[ωB97M-V/SMD//B3LYP-D4 with no outer waters] aqueous [Ti(OH)(H2O)5]²⁺, octahedral, doublet: intrinsic atomic orbital charge on Ti = 1.42 e, intrinsic atomic orbital charge on the hydroxide ligand = -0.36 e, mean intrinsic atomic orbital charge per water ligand = 0.19 e, intrinsic atomic orbital charge on the most positive H = 0.445 e, spin population on Ti = 1.01